Calculated properties

formula & symmetry & method & remark & result \\
\hline
Ba3Sc2O5Te & P4/mmm & DFT (r2SCAN) & - & highest polar longitudinal optical phonon frequency 788 1/cm \\
Ba3MnSb2O9 & P-3m1, #164 & r2SCAN+U & may be too low, without LO-TO splitting & highest phonon frequency ω_max 697 1/cm \\